First-principles data

formula  space group  theory  remark  ΔE_mix vs. R-3c YAlO3 and R-3c LaAlO3 [meV per atom]
LaYAl2O6  R32  MACE-MPA-0 (machine-learned potential)  doubtful: the cell and its end members may not have kept one structure  8.202